First-principles data

- ScP<sub>3</sub>O<sub>9</sub> in Cc, no. 9, mobile holes (h⁺): HSE06 + spin-orbit coupling (remark: The holes are so heavy that they may hop rather than move in bands, which the calculation assumes) thermopower at 600 K for a doping level of 1e+18 cm⁻³ 768 μV/K, thermopower at 600 K for a doping level of 1e+19 cm⁻³ 570 μV/K, thermopower at 600 K for a doping level of 1e+20 cm⁻³ 371 μV/K, thermopower at 600 K for a doping level of 1e+21 cm⁻³ 170 μV/K
- RhSnS in P21/c, electrons: HSE06 + spin-orbit coupling thermopower at 600 K for a doping level of 1e+18 cm⁻³ 84 μV/K, thermopower at 600 K for a doping level of 1e+19 cm⁻³ -484 μV/K, thermopower at 600 K for a doping level of 1e+20 cm⁻³ -338 μV/K, thermopower at 600 K for a doping level of 1e+21 cm⁻³ -152 μV/K